{"compound": "KNa3C4N4", "space_group": "Pm", "method": "GGA-PBEsol", "effective mass of electrons [m_0]": 1.91}
{"compound": "Cd2SiGePAs3", "space_group": "P1, No. 1", "method": "WC", "effective mass of electrons [m_0]": 0.04}
{"compound": "Cd2MgSTe2", "space_group": "P3m1, No. 156", "method": "MS-PBEl", "effective mass of electrons [m_0]": 0.15}
{"compound": "lanthanum yttrium oxide LaYO4", "space_group": "P1, No. 1", "method": "vdW-DF-cx", "effective mass of electrons [m_0]": 0.70}
{"compound": "Cs3RbN6Br2", "space_group": "P4, No. 75", "method": "r²SCAN", "remark": "doubtful", "effective mass of electrons [m_0]": 0.74}
{"compound": "indium gallium phosphide In5GaP6", "space_group": "C222, No. 21", "method": "GGA-PBEsol", "effective mass of electrons [m_0]": 0.06}
{"compound": "Cu2MgSiSeTe3", "space_group": "Cm", "method": "r²SCAN", "remark": "doubtful", "effective mass of electrons [m_0]": 0.35}
{"compound": "rubidium thallium telluride RbTlTe", "space_group": "R3m, No. 160", "method": "MGGAC", "effective mass of electrons [m_0]": 0.48}